{"formula": "pilsenite (Bi4Te3)", "xc": "r2SCAN+rVV10", "bulk modulus K [GPa]": 37}
{"formula": "CeSi2", "sg": "I41/amd, No. 141", "xc": "r²SCAN", "bulk modulus K [GPa]": 80}
{"formula": "Ni6GaGe", "sg": "Fm-3m", "xc": "r²SCAN", "bulk modulus K [GPa]": 209}
{"formula": "Sn4Te3Se", "sg": "Pm-3m, No. 221", "xc": "r2SCAN+rVV10", "bulk modulus K [GPa]": 48}
{"formula": "LiMg2AlV4O8", "sg": "I-42d", "xc": "r2SCAN+U", "bulk modulus K [GPa]": 174}
{"formula": "Hf4SbN4Te", "sg": "P-3m1, No. 164", "xc": "r²SCAN", "bulk modulus K [GPa]": 148}
{"formula": "Lu2HfO5", "sg": "Pnma, No. 62", "xc": "r²SCAN", "bulk modulus K [GPa]": 161}
{"formula": "Ti6TaRu7", "sg": "R-3, No. 148", "xc": "r²SCAN", "bulk modulus K [GPa]": 236}
{"formula": "LaIn5(BO3)6", "sg": "P-3, No. 147", "xc": "r²SCAN", "bulk modulus K [GPa]": 164}
{"formula": "FeV3N4", "sg": "P63/mmc, No. 194", "xc": "r²SCAN", "bulk modulus K [GPa]": 286}
{"formula": "CaMgS2", "sg": "Pmmn", "xc": "r²SCAN", "bulk modulus K [GPa]": 69}
{"formula": "Ca2BiBr", "sg": "I41/amd, No. 141", "xc": "r2SCAN+rVV10", "bulk modulus K [GPa]": 30}